TiO (titanium(II) oxide), film, in (10-11) orientation,, ca. 7 Å thick, outermost oxygen exchanged for sulfur by LDA -> DOS near E_F (about ±0.2 eV) 0.706 states/eV per atom
AlZr2N MAX phase, P_{N} defect, 1 of 8 replaced by PBE -> DOS near E_F (about ±0.4 eV) 0.381 states/eV per atom
HfSn2Te3S2Se, sheet by PBEsol -> DOS near E_F (about ±0.4 eV) 0.249 states/eV per atom
(110)-oriented Ga2IrLi surface (space group Fm-3m, No. 225), 4.3 Å thick by PET-OMat-S (machine-learned potential) -> surface energy 0.9 J m-2